Simulation summary

hydroxylated m-ZrO2(-111) with 4.5 bridging OH/nm², gain peak (mostly the O-H stretch of weakly hydrogen-bonded OH bonded to two Zr) in the infrared difference spectrum (after less before, reacting groups only, field normal to the surface, 20 cm-1 line width) of the step O-H* + HfCl4 → O-HfCl3* + HCl, simulation cell of 1.3 nm² by r2SCAN+rVV10 (remark: such values missed their lab check in r2SCAN+rVV10; the product may have lower forms) -> ω_harm 3669 cm-1
β-Si3N4(0001) with OH and NH coverages of 6.0 and 6.0 nm⁻², band of the O-H stretch of hydrogen-bonded OH bonded to Si (9 modes per cell), simulation cell of 1.5 nm² by DFT (PBEsol) -> average length of the stretching bonds 0.996 Å
Σ5 (210) symmetric tilt grain boundary about the [001] axis in L12 Al3Sc, with Zn substituting for Al, solute coverage 2.68 atoms/nm² by DFT (r2SCAN) -> shortest Zn–Al interatomic distance 2.48 Å, shortest Zn–Sc interatomic distance 2.84 Å, GB expansion along the plane normal, referenced to the clean GB -0.11 Å
CHNC* fragmentation step giving CH* + CN* on an Mo(111) slab by harmonic transition-state theory on r2SCAN+rVV10//rev-vdW-DF2 (remark: the same calculation in rev-vdW-DF2 missed its lab check on barriers) -> log10 of the forward rate constant in s⁻¹ at 200 °C 6.9, log10 of the forward rate constant in s⁻¹ at 300 °C 8.0, log10 of the forward rate constant in s⁻¹ at 400 °C 8.8, log10 of the site-normalized backward rate constant in s⁻¹ at unit coverages, 300 °C -2.4
oxygen vacancy (V_O) in amorphous indium gallium zinc oxide with In:Ga:Zn = 5:1:6, averaged across sites by DD-PBE0 + transition-state theory with r2SCAN prefactors (remark: a learned potential made the glass; not checked against measurements) -> common logarithm of the vacancy jump frequency in s⁻¹ over the lowest barrier, charge state +2, at 100 °C 5.8, common logarithm of the vacancy jump frequency in s⁻¹ over the lowest barrier, charge state +2, at 250 °C 7.7, common logarithm of the vacancy jump frequency in s⁻¹ over the lowest barrier, charge state +2, at 400 °C 8.9
cyclo[CH(SiH)CHCHCHCH](a) → cyclo[CH(Si)CHCHCHCH](a) + H(a) step on a CoSi2(111) slab with Si termination by harmonic transition-state theory on r2SCAN+rVV10//rev-vdW-DF2 (remark: the same calculation in rev-vdW-DF2 missed its lab check on barriers) -> log10 of the forward rate constant in s⁻¹ at 200 °C 3.4, log10 of the forward rate constant in s⁻¹ at 300 °C 5.1, log10 of the forward rate constant in s⁻¹ at 400 °C 6.2, log10 of the site-normalized backward rate constant in s⁻¹ at unit coverages, 300 °C 1.6
transition state of the gas-phase protolysis Ni(CH2CHCH2)Cp + CH3OH → Ni(CH3O)Cp + CH3CHCH2, S = 1 pathway by ωB97X-D3(BJ) -> magnitude of the imaginary wavenumber 1372 cm-1, Hirshfeld charge of the first reactant fragment 0.04 e, excess of spin-up over spin-down electrons on the first reactant's atoms 1.89
2H-MoS2 [P63/mmc], C on S's site next to interstitial H, 2H polytype, at the measured lattice, charge -1, C3v symmetry, local vibrational mode: the 2nd highest of 5, a bend or wag of H across its bond to C, 2-fold degenerate by DFT (r2SCAN) -> harmonic vibrational wavenumber 847 cm-1, vibrational frequency in the harmonic approximation with the defect's C labelled as ¹³C rather than ¹²C 843 cm-1